| Compound | Space group | Theory | Result |
|---|---|---|---|
| Sc3Zr | P63/mmc | r2SCAN | ε′(633 nm) 1.6; imaginary part of the relative permittivity at 633 nm 24 |
| triclinic C9H12N4O | P-1 | r2SCAN+rVV10 shifted to the HSE06 gap | absorption threshold for vertical transitions at α = 1 μm⁻¹ 4.80 eV; calculated E_onset − E_g 0.06 eV; absorption threshold for vertical transitions at α = 10 μm⁻¹ 4.87 eV; direct optical absorption coefficient α at λ = 589 nm 0.00 per μm; theoretical maximum power conversion efficiency of a 0.5 μm thick solar cell from direct absorption 0.0 % |
| PdAsTe4 | P2/m | r2SCAN+rVV10 | ratio of absorption cross-section to particle volume for a small sphere suspended in water at wavelengths of 400 to 700 nm 12 μm²/μm³; ratio of absorption cross-section to particle volume for a small sphere suspended in water at wavelengths of 700 to 1350 nm 4.0 μm²/μm³ |
| C8H14O12Sr2 | P21/c | r2SCAN+rVV10 | energy offset between the first and second valence bands 0.00 eV |